Calculated properties

Cl₄FTa in I4̄; r2SCAN+rVV10 shifted to the HSE06 gap; long-wavelength limit of the optical refractive index n∞: 1.88; high-frequency dielectric constant: 3.53; refractive index at a wavelength of 589 nm: 1.94; optical birefringence (λ → ∞): 0.158; birefringence at 589 nm: 0.186; νd: 18
Mg₂O₆VW in P2₁/c; r2SCAN+U shifted to the HSE06 gap; long-wavelength limit of the optical refractive index n∞: 2.42; high-frequency dielectric constant: 5.86; refractive index at a wavelength of 589 nm: 2.17; optical birefringence (λ → ∞): 0.368; birefringence at 589 nm: 0.359; direct absorption onset at α = 1 μm⁻¹: 1.53 eV
C₁₆H₁₈Br₂N₂NiO₂S₄ in P1̄; r2SCAN+rVV10 shifted to the HSE06 gap; long-wavelength limit of the optical refractive index n∞: 1.84; high-frequency dielectric constant: 3.37; refractive index at a wavelength of 589 nm: 1.89; optical birefringence (λ → ∞): 0.241; birefringence at 589 nm: 0.269; νd: 20
BFeNi₂O₅ in Pbam; r2SCAN+U shifted to the HSE06 gap; long-wavelength limit of the optical refractive index n∞: 2.06; high-frequency dielectric constant: 4.23; refractive index at a wavelength of 589 nm: 2.14; optical birefringence (λ → ∞): 0.079; birefringence at 589 nm: 0.117; νd: 16
I₆InSrTl₂ in R3; r2SCAN+rVV10 shifted to the HSE06 gap; long-wavelength limit of the optical refractive index n∞: 2.37; high-frequency dielectric constant: 5.62; refractive index at a wavelength of 589 nm: 2.29; optical birefringence (λ → ∞): 0.072; birefringence at 589 nm: 0.102; direct absorption onset at α = 1 μm⁻¹: 0.75 eV
O₂Zr in Pnma; r2SCAN shifted to the HSE06 gap; long-wavelength limit of the optical refractive index n∞: 2.10; high-frequency dielectric constant: 4.42; refractive index at a wavelength of 589 nm: 2.14; optical birefringence (λ → ∞): 0.071; birefringence at 589 nm: 0.077; νd: 42; vs experiment: O2Zr (baddeleyite, P21/c): size of the birefringence 0.07 (single crystal, at 589 nm); O2Zr (phase not stated): refractive index 2.13, electronic permittivity 4.8 (refractive index squared)
Ba₂Bi₂O₁₃Si₄ in C2/c; r2SCAN shifted to the HSE06 gap; long-wavelength limit of the optical refractive index n∞: 1.85; high-frequency dielectric constant: 3.41; refractive index at a wavelength of 589 nm: 1.88; optical birefringence (λ → ∞): 0.035; birefringence at 589 nm: 0.037; νd: 37
GaO₅OsSr in C2/c; r2SCAN shifted to the HSE06 gap; long-wavelength limit of the optical refractive index n∞: 2.31; high-frequency dielectric constant: 5.35; refractive index at a wavelength of 589 nm: 2.62; optical birefringence (λ → ∞): 0.505; birefringence at 589 nm: 0.949; direct absorption onset at α = 1 μm⁻¹: 2.59 eV
Bi₂Li₈O₁₀Pd in C2/m; r2SCAN shifted to the HSE06 gap; long-wavelength limit of the optical refractive index n∞: 2.09; high-frequency dielectric constant: 4.37; refractive index at a wavelength of 589 nm: 2.19; optical birefringence (λ → ∞): 0.221; birefringence at 589 nm: 0.273; direct absorption onset at α = 1 μm⁻¹: 3.06 eV
Cl₆MnZn in P3̄1m; r2SCAN+U+rVV10 shifted to the HSE06 gap; long-wavelength limit of the optical refractive index n∞: 2.11; high-frequency dielectric constant: 4.44; refractive index at a wavelength of 589 nm: 2.38; optical birefringence (λ → ∞): 0.074; birefringence at 589 nm: 0.074; direct absorption onset at α = 1 μm⁻¹: 2.38 eV
GaHfLiNi in F4̄3m; r2SCAN shifted to the HSE06 gap; long-wavelength limit of the optical refractive index n∞: 4.39; high-frequency dielectric constant: 19.2; refractive index at a wavelength of 589 nm: 4.87; direct absorption onset at α = 1 μm⁻¹: 1.68 eV; calculated onset–gap separation (E_onset − E_gap): 0.59 eV; direct absorption onset at α = 10 μm⁻¹: 1.70 eV
C₁₆H₁₇BrClNO₂ in P1̄; r2SCAN+rVV10 shifted to the HSE06 gap; long-wavelength limit of the optical refractive index n∞: 1.71; high-frequency dielectric constant: 2.92; refractive index at a wavelength of 589 nm: 1.74; optical birefringence (λ → ∞): 0.174; birefringence at 589 nm: 0.194; νd: 34
LaCuZnAs2 in P3m1; r2SCAN shifted to the HSE06 gap; long-wavelength limit of the optical refractive index n∞: 3.92; high-frequency dielectric constant: 15.4; refractive index at a wavelength of 589 nm: 4.21; optical birefringence (λ → ∞): 0.107; birefringence at 589 nm: 0.406; direct absorption onset at α = 1 μm⁻¹: 1.22 eV
KNaAgP in P21/m; r2SCAN+rVV10 shifted to the HSE06 gap; long-wavelength limit of the optical refractive index n∞: 2.69; high-frequency dielectric constant: 7.23; refractive index at a wavelength of 589 nm: 3.56; optical birefringence (λ → ∞): 0.609; birefringence at 589 nm: 1.777; direct absorption onset at α = 1 μm⁻¹: 1.97 eV
NiNCl2 in C2/m; r2SCAN+U+rVV10 shifted to the HSE06 gap; long-wavelength limit of the optical refractive index n∞: 1.72; high-frequency dielectric constant: 2.95; refractive index at a wavelength of 589 nm: 1.75; optical birefringence (λ → ∞): 0.110; birefringence at 589 nm: 0.119; νd: 32
C₁₄H₇Cl₂FN₂O₃ in P1̄; r2SCAN+rVV10 shifted to the HSE06 gap; long-wavelength limit of the optical refractive index n∞: 1.83; high-frequency dielectric constant: 3.33; refractive index at a wavelength of 589 nm: 1.90; optical birefringence (λ → ∞): 0.292; birefringence at 589 nm: 0.349; νd: 14
AcBi₂CsLi₂ in P3̄m1; r2SCAN+rVV10 shifted to the HSE06 gap; long-wavelength limit of the optical refractive index n∞: 3.10; high-frequency dielectric constant: 9.63; refractive index at a wavelength of 589 nm: 4.21; optical birefringence (λ → ∞): 0.084; birefringence at 589 nm: 1.530; direct absorption onset at α = 1 μm⁻¹: 1.43 eV
Mn₃Ni₂O₂₄P₆Sb in P1; r2SCAN+U shifted to the HSE06 gap; long-wavelength limit of the optical refractive index n∞: 1.77; high-frequency dielectric constant: 3.13; refractive index at a wavelength of 589 nm: 1.82; optical birefringence (λ → ∞): 0.058; birefringence at 589 nm: 0.066; direct absorption onset at α = 1 μm⁻¹: 2.84 eV
CaCl₂H in C2/m; r2SCAN+rVV10 shifted to the HSE06 gap; long-wavelength limit of the optical refractive index n∞: 1.63; high-frequency dielectric constant: 2.66; refractive index at a wavelength of 589 nm: 1.65; optical birefringence (λ → ∞): 0.052; birefringence at 589 nm: 0.055; νd: 49
Cl₅NpSn in P2₁/m; r2SCAN+rVV10 shifted to the HSE06 gap; long-wavelength limit of the optical refractive index n∞: 2.00; high-frequency dielectric constant: 4.00; refractive index at a wavelength of 589 nm: 2.06; optical birefringence (λ → ∞): 0.089; birefringence at 589 nm: 0.108; νd: 20
Cl₆Cu₂K₂Sr in C2/m; r2SCAN+rVV10 shifted to the HSE06 gap; long-wavelength limit of the optical refractive index n∞: 1.68; high-frequency dielectric constant: 2.81; refractive index at a wavelength of 589 nm: 1.70; optical birefringence (λ → ∞): 0.034; birefringence at 589 nm: 0.034; νd: 35
Ca₅S₆Sr in C2/m; r2SCAN shifted to the HSE06 gap; long-wavelength limit of the optical refractive index n∞: 2.12; high-frequency dielectric constant: 4.47; refractive index at a wavelength of 589 nm: 2.19; optical birefringence (λ → ∞): 0.000; birefringence at 589 nm: 0.000; νd: 20
Nb3SI3Br4 in P3m1; r2SCAN+rVV10 shifted to the HSE06 gap; long-wavelength limit of the optical refractive index n∞: 2.80; high-frequency dielectric constant: 7.83; refractive index at a wavelength of 589 nm: 2.76; optical birefringence (λ → ∞): 0.473; birefringence at 589 nm: 0.344; direct absorption onset at α = 1 μm⁻¹: 1.52 eV
ClHgLiS in R3m; r2SCAN+rVV10 shifted to the HSE06 gap; long-wavelength limit of the optical refractive index n∞: 2.29; high-frequency dielectric constant: 5.23; refractive index at a wavelength of 589 nm: 2.37; optical birefringence (λ → ∞): 0.543; birefringence at 589 nm: 0.603; direct absorption onset at α = 1 μm⁻¹: 1.46 eV
AgBiO₈W₂ in C2/m; r2SCAN shifted to the HSE06 gap; long-wavelength limit of the optical refractive index n∞: 2.26; high-frequency dielectric constant: 5.11; refractive index at a wavelength of 589 nm: 2.34; optical birefringence (λ → ∞): 0.104; birefringence at 589 nm: 0.124; νd: 22
BaAgSeF in P4/nmm; r2SCAN shifted to the HSE06 gap; long-wavelength limit of the optical refractive index n∞: 2.28; high-frequency dielectric constant: 5.22; refractive index at a wavelength of 589 nm: 2.46; optical birefringence (λ → ∞): 0.046; birefringence at 589 nm: 0.108; direct absorption onset at α = 1 μm⁻¹: 2.30 eV
Al₂O₃ in Pnnm; r2SCAN shifted to the HSE06 gap; long-wavelength limit of the optical refractive index n∞: 1.53; high-frequency dielectric constant: 2.34; refractive index at a wavelength of 589 nm: 1.54; optical birefringence (λ → ∞): 0.024; birefringence at 589 nm: 0.025; νd: 64; vs experiment: Al2O3 (phase not stated): electronic permittivity 3.1; Al2O3 (sapphire, R-3c): refractive index 1.769 (at 589.3 nm, 293 K), size of the birefringence 0.008 (single crystal, at 1053 nm)
NiSeO3 in Pnma; r2SCAN+U shifted to the HSE06 gap; long-wavelength limit of the optical refractive index n∞: 2.07; high-frequency dielectric constant: 4.30; refractive index at a wavelength of 589 nm: 2.12; optical birefringence (λ → ∞): 0.148; birefringence at 589 nm: 0.156; νd: 32
BaO₈Sr₂V₂ in R3̄m; r2SCAN shifted to the HSE06 gap; long-wavelength limit of the optical refractive index n∞: 1.96; high-frequency dielectric constant: 3.84; refractive index at a wavelength of 589 nm: 2.00; optical birefringence (λ → ∞): 0.023; birefringence at 589 nm: 0.025; νd: 33
CuO₆Ta₂ in Immm; r2SCAN shifted to the HSE06 gap; long-wavelength limit of the optical refractive index n∞: 2.16; high-frequency dielectric constant: 4.67; refractive index at a wavelength of 589 nm: 2.23; optical birefringence (λ → ∞): 0.210; birefringence at 589 nm: 0.232; νd: 24
CKN in R3m; r2SCAN shifted to the HSE06 gap; long-wavelength limit of the optical refractive index n∞: 1.55; high-frequency dielectric constant: 2.39; refractive index at a wavelength of 589 nm: 1.56; optical birefringence (λ → ∞): 0.190; birefringence at 589 nm: 0.200; νd: 53; vs experiment: CKN (cubic, Fm-3m): refractive index 1.41 (at 589 nm)
RbLiU2S5 in I4/mcm; r2SCAN shifted to the HSE06 gap; long-wavelength limit of the optical refractive index n∞: 2.57; high-frequency dielectric constant: 6.62; refractive index at a wavelength of 589 nm: 2.75; optical birefringence (λ → ∞): 0.421; birefringence at 589 nm: 0.436; direct absorption onset at α = 1 μm⁻¹: 1.98 eV